tetragonal ordered Ga₀.₂Al₀.₈N [I4/m], under uniaxial strain of +1% in the [001] direction
functional: r²SCAN
calculated band gap: 4.04 eV

tetragonal Y₄CuZn [P4/mmm]
functional: r²SCAN+D3(BJ)+SOC
calculated band gap: 0.00 eV

h-TiAl₂, (100) plane strained biaxially by -3%
functional: rev-vdW-DF2
calculated band gap: 0.00 eV

trigonal In₃NAs₂ [P3m1]
functional: r²SCAN
calculated band gap: 0.00 eV